vdW-DF2 predicts that Ti$_{5}$Pd$_{3}$(110) surface [P4/mmm] (film 10.2 angstroms in thickness) has a N(E) within ~0.2 eV of E$_{F}$ of 1.119 states/eV per atom.
PBEsol predicts that MgLaCu(10-10) surface [P-62m] (film 19.8 angstroms in thickness) has a N(E) within ~0.2 eV of E$_{F}$ of 1.009 states/eV per atom.
PBEsol gives AuAg$_{4}$In(11-20) surface [P3m1] (film 8.9 angstroms in thickness) (remark: doubtful) a N(E) within ~0.2 eV of E$_{F}$ of 0.343 states/eV per atom.
mBEEF gives Ca$_{3}$Mg$_{2}$In$_{2}$(001) surface [Immm] (film 10.5 angstroms in thickness) a N(E) within ~0.2 eV of E$_{F}$ of 0.593 states/eV per atom.
N12 predicts that Ta$_{8}$Co(110) surface [I4/mmm] (film 6.8 angstroms in thickness) has a N(E) within ~0.2 eV of E$_{F}$ of 1.232 states/eV per atom.
HSE12 gives Cu$_{8}$Si(100) surface [I4/mmm] (film 3.8 angstroms in thickness) a N(E) within ~0.2 eV of E$_{F}$ of 0.240 states/eV per atom.
HSE06 gives alpha-WB(100) surface [I4$_{1}$/amd] (film 4.7 angstroms in thickness) a N(E) within ~0.2 eV of E$_{F}$ of 0.387 states/eV per atom.
rev-vdW-DF2 predicts that a (100) film of Pt8Al (about 8 Å thick ({110} on the underlying cubic axes)) has a N(E) within ~0.2 eV of E$_{F}$ of 1.238 states/eV per atom.
HSE06 gives a (110)-cut slab of MgNi$_{2}$Ga (approx. thickness 8 Å, Sn instead of the outermost Ga) a N(E) within ~0.2 eV of E$_{F}$ of 0.420 states/eV per atom.
HISS gives MnFe$_{2}$Ni$_{2}$ [R-3m] a N(E) within ~0.2 eV of E$_{F}$ of 0.228 states/eV per atom, a spin polarization near E$_{F}$ of 0.07 % and a largest local magnetic moment (spin contribution) of 4.133 μB.
HISS predicts that Sr$_{5}$AgZn$_{4}$ [P4/mmm] has a N(E) within ~0.2 eV of E$_{F}$ of 0.590 states/eV per atom.
PBEsol gives the (110) surface of In5As2Sb3 [C2/m] (7.8 Å film) (remark: doubtful: the cells may differ in a second way, such as a distortion that only some of them made, so their differences needn't come from the stated change) a N(E) within ~0.2 eV of E$_{F}$ of 0.204 states/eV per atom.
r2SCAN predicts that the (100) surface of Pu2Rh2In [P4/mbm] (11.1 Å film) has a N(E) within ~0.2 eV of E$_{F}$ of 1.213 states/eV per atom, a spin polarization near E$_{F}$ of 58.69 % and a largest local magnetic moment (spin contribution) of 4.891 μB.
r2SCAN gives CrCo$_{4}$(001) surface [I4/m] (film 5.2 angstroms in thickness) (remark: doubtful: the cells may be in different spin or electronic states, so their differences needn't come from the stated change) a N(E) within ~0.2 eV of E$_{F}$ of 0.813 states/eV per atom, a spin polarization near E$_{F}$ of -18.47 % and a largest local magnetic moment (spin contribution) of 3.793 μB.
MGGAC gives a (100)-cut slab of Pd$_{4}$Au$_{5}$ (around 8 Å thick, {110} surface in the parent cubic setting) a N(E) within ~0.2 eV of E$_{F}$ of 0.666 states/eV per atom.
PBEsol gives BaPtIn$_{3}$ [I4mm] a N(E) within ~0.2 eV of E$_{F}$ of 0.495 states/eV per atom.